Computed values

compound & space group & theory & remark & result \\
\hline
beta′-AgZn & Pm-3m & r2SCAN & without LO-TO splitting & maximum zone-center phonon frequency (no LO-TO splitting) 155 1/cm \\
NiO$_{6}$Sr$_{3}$Zn & R$\bar{3}$c, no. 167 & r²SCAN+U & - & maximum phonon frequency 617 1/cm; maximum ω$_{LO}$(Γ) 617 1/cm; phonon band center 305 1/cm; T$_{D}$ derived from the average phonon frequency 586 K; largest phonon DOS gap 14 1/cm; ZPE 56.8 meV per atom \\